Computed values

TaWV2P4 in Fmm2 | PBEsol | density of states N(E) averaged over approximately E_F ± 0.2 eV 0.406 states/eV per atom | polycrystalline shear modulus in the Voigt-Reuss-Hill approximation 138.6 GPa | modulus of elasticity (Hill average) 340.9 GPa | Poisson's ratio (Voigt–Reuss–Hill average) 0.230 | longitudinal wave speed c_L in a polycrystal 6.692 km s⁻¹ | isotropic aggregate V_S 3.965 km s⁻¹
AgZr2Al in P4/mmm, on the lattice of MgZr2Al | LDA | density of states N(E) averaged over approximately E_F ± 0.2 eV 0.857 states/eV per atom | average Fermi velocity 3.961 10⁵ m/s
NbHf2SiC4 in P3m1, at the lattice parameters of NbTi2SiC4 | TM | density of states N(E) averaged over approximately E_F ± 0.2 eV 0.368 states/eV per atom
HfZr4Cu in P4/mmm, at the lattice parameters of HfZr4Ag | v2-sregTM | density of states N(E) averaged over approximately E_F ± 0.2 eV 1.202 states/eV per atom
AgCu2Pt in I-4m2 | LDA | density of states N(E) averaged over approximately E_F ± 0.2 eV 0.340 states/eV per atom
BaGa6 in P4/mmm | r2SCAN | density of states N(E) averaged over approximately E_F ± 0.2 eV 0.382 states/eV per atom
In2Te in C2/m, (001) plane strained biaxially by -4.5% | SOGGA | density of states N(E) averaged over approximately E_F ± 0.2 eV 0.308 states/eV per atom | mean in-plane stress (negative in compression) -1.616 GPa
Zr2GaC in P63/mmc | PBEsol | density of states N(E) averaged over approximately E_F ± 0.2 eV 0.359 states/eV per atom | polycrystalline shear modulus in the Voigt-Reuss-Hill approximation 94.17 GPa | modulus of elasticity (Hill average) 229.8 GPa | energy difference ΔE with respect to the R3m phase -25.75 meV/atom | Poisson's ratio (Voigt–Reuss–Hill average) 0.220 | longitudinal wave speed c_L in a polycrystal 6.306 km s⁻¹
MoSnS2Se2 in P-6m2 | rVV10 (remark: doubtful: it relaxed to a cell whose proportions differ from the given one's by over 8%) | density of states N(E) averaged over approximately E_F ± 0.2 eV 0.357 states/eV per atom | polycrystalline shear modulus in the Voigt-Reuss-Hill approximation 10.83 GPa | modulus of elasticity (Hill average) 30.02 GPa | second-order elastic constant C11 100.5 GPa | second-order elastic constant C12 48.56 GPa | second-order elastic constant C13 20.10 GPa
Sr3In2SnGe in Imm2 | r2SCAN | density of states N(E) averaged over approximately E_F ± 0.2 eV 0.276 states/eV per atom
TaPd2 in Immm, uniaxial strain ∥ [001]: -2.25%, transverse dimensions constant | HSE06 | density of states N(E) averaged over approximately E_F ± 0.2 eV 0.438 states/eV per atom | average Fermi velocity 6.173 10⁵ m/s | strain energy 9.599 meV/atom | uniaxial stress (tension positive) -9.089 GPa
CoV in Pm-3m | HSE06 | density of states N(E) averaged over approximately E_F ± 0.2 eV 0.231 states/eV per atom | spin polarisation in the vicinity of the Fermi level 65.23 % | maximum local spin moment 1.853 μB
AgGaSSe in C2/m, on the lattice of InGaSSe | r2SCAN | density of states N(E) averaged over approximately E_F ± 0.2 eV 0.472 states/eV per atom
Y2CrN in R-3m, +3% (0001) biaxial strain, out-of-plane dimension fixed | LDA | density of states N(E) averaged over approximately E_F ± 0.2 eV 1.068 states/eV per atom | average Fermi velocity 2.027 10⁵ m/s | spin polarisation in the vicinity of the Fermi level -15.50 % | maximum local spin moment 3.671 μB
K2TiRuO6 in Amm2 | LDA | density of states N(E) averaged over approximately E_F ± 0.2 eV 0.259 states/eV per atom
As5P3 in P3m1 | vdW-DF-cx (remark: doubtful: it relaxed to a cell whose proportions differ from the given one's by over 8%) | density of states N(E) averaged over approximately E_F ± 0.2 eV 0.161 states/eV per atom